| Compound | Symmetry | experiment | Theory | Formation energy [eV/atom] |
|---|---|---|---|---|
| MgAgPS₄ | No. 7 | - | r2SCAN+rVV10 | -0.6 |
| Sn₃CoO₇ | No. 2 | - | r2SCAN meta-GGA | -1.7 |
| α-VSr₂O₄ | - | - | r2SCAN meta-GGA | -3.0 |
| Zr₂Ge₃ | No. 59 | - | r2SCAN meta-GGA | -0.7 |
| PtCaO₃ | No. 148 | - | r2SCAN meta-GGA | -1.7 |
| Sc₇Au₆AgO₁₄ | No. 2 | - | r2SCAN meta-GGA | -2.5 |
| Ta₂Si₂N₅ | No. 194 | - | r2SCAN meta-GGA | -1.2 |
| ZnSnP2 | R-3m | ZnSnP2 (I-42d): formation enthalpy = -86.6 kJ/mol | r2SCAN+rVV10 | -0.1 |
| W₁₁UAl₈O₄₈ | No. 3 | - | r2SCAN meta-GGA | -2.6 |
| Ga₃₈As₃₃ | No. 157 | - | r2SCAN+rVV10 | -0.3 |
| InAg₂Te₃ | No. 44 | - | r2SCAN meta-GGA | -0.2 |
| Sc3Ni | Cmcm | - | r2SCAN meta-GGA | -0.2 |
| VSc₂O₅ | No. 36 | - | r2SCAN+rVV10 | -3.4 |
| AlPtNb | No. 74 | - | r2SCAN meta-GGA | -0.8 |
| Nb₂HfBa₂Tl₂O₁₀ | No. 63 | - | r2SCAN meta-GGA | -2.9 |
| Cd2Ta2O7 | Fd-3m | - | r2SCAN+U | -2.6 |
| Mn7Al17O32 | P-43m | - | r2SCAN meta-GGA | -2.9 |
| GaPdY₂ | No. 11 | - | r2SCAN meta-GGA | -0.8 |
| Be2SiO4 | P-1 | Be2SiO4 (phenacite, R-3): formation enthalpy = -2149.3 kJ/mol (298 K) | r2SCAN meta-GGA | -3.0 |
| HfNaBO₄ | No. 62 | - | HSE06 hybrid DFT | -2.9 |
| CaNa₂Si₃B₃ | No. 193 | - | r2SCAN meta-GGA | -0.2 |
| GaPO₄ | No. 33 | GaPO4 (trigonal, P3121): formation enthalpy = -1413 kJ/mol | HSE06 hybrid DFT | -2.2 |
| HfCeSi₂O₈ | No. 119 | - | r2SCAN meta-GGA | -3.4 |
| MgTi4C3N2 | C2/m | - | r2SCAN meta-GGA | -1.2 |
| CsAs₃O₆ | No. 4 | - | HSEsol | -1.4 |
| Ta9Sn2C6 | P-31m | - | r2SCAN meta-GGA | -0.4 |
| Li₁₂O₄ICl₃ | No. 229 | - | r2SCAN meta-GGA | -1.9 |
| HgSrO₂ | No. 166 | - | r2SCAN meta-GGA | -1.9 |
| Ba₄LiB₃N₆ | No. 229 | - | DFT (PBEsol) | -1.0 |
| SnScS₂Br | No. 62 | - | r2SCAN+rVV10 | -1.5 |
| Rh₂Mn₂Sb | No. 115 | - | r2SCAN meta-GGA | -0.4 |
| BaRa₂K₂O₄ | No. 166 | - | r2SCAN meta-GGA | -2.1 |